WZ-SiC layer (thickness d = 20 µm, doping N = 3 × 10¹⁵ cm⁻³); PBE bands corrected to HSE06 with PBE electron-phonon scattering, in energy-diffusion and device equations; breakdown voltage 1920 V
Rh2Al2ZnO7 [No. 186]; r²SCAN; D_calc 5.99 g cm⁻³; ΔE vs. competing phases 31 meV/atom; energy of cohesion 5.32 eV atom⁻¹
F/Si(111); GGA-PBEsol; ΔE of the grafting reaction -0.794 eV per site
W–4Os strained −1% glide; PBE in a virtual crystal; shear modulus μ 155 GPa; tetragonal shear modulus C′ 162 GPa; lattice friction stress at 0 K 1.30 GPa